Formula, Space group, Case, Theory, Result
RuO₃, Pnma, -, r²SCAN+rVV10, ΔE_f -0.81 eV/atom
TaCoNaO₄, Pc, -, r²SCAN+U, theoretical E_g (direct) 1.60 eV
Al₂O₄, P-1, -, r2SCAN meta-GGA, ΔE_f -2.50 eV/atom
NiSr₃O₄, Immm, -, r²SCAN+U, ΔE_f -2.52 eV/atom
Ti₃Te₇, C2/m, -, r²SCAN+rVV10, mean atomic volume 28.6 Å³/atom
In₅Pd₇, Immm, -, r2SCAN meta-GGA, volumetric mass density 10.72 g/cm^3; energy relative to competing phases 35 meV atom⁻¹; crystal binding energy relative to isolated atoms 3.94 eV/atom; DOS at the Fermi level 0.38 per eV per atom
PdVSi, Pnma, "double counting: fixed, bands: r2scan, kelvin: 600", r²SCAN+DMFT at 600 K with a fixed double counting, share of the density of states projected onto magnetic ions at the poorer gap edge in dynamical mean-field theory (0 if there is no gap or a wide band sets it) 0.00 %
VCu₂S₂, P-1, -, r²SCAN+rVV10, mean atomic volume 15.0 Å³/atom